Task: estimate the PBEsol on HSE06 geometries result for S on N's site next to a vacancy of Ga in wurtzite GaN [P63mc] (charge +1, spin 3/2, about C3v symmetry) (remark: the ground state is unsure).
Answer: net spin on all the Ga atoms 0.04 electrons, net spin on all the N atoms 2.81 electrons and net spin on all the S atoms 0.15 electrons